- amorphous phase of InGaZnO₄ (270 K/ps quench), O atom (bonded to 3 In and 1 Zn; 3.75 Å from the defect) at interstitial H (charge -1; as a hydroxyl; nearest metals Zn at 2.6 Å, Zn at 2.7 Å, Zn at 2.8 Å, In at 2.9 Å and In at 3.3 Å): r2SCAN (remark: not checked against measurements; a learned potential made the glass; metals trap two of the electrons, and in HSE06 such forms are almost never as stable as charge +1; includes a lasting rearrangement of the glass; without the cell's charged background, about 0.2 eV higher per unit of positive charge; with the core hole its sign may differ) O 1s binding energy shift in the initial-state approximation, relative to the O mean in the pristine film -0.19 eV, initial-state chemical shift of the O 1s XPS binding energy from the same atom's defect-free value -0.02 eV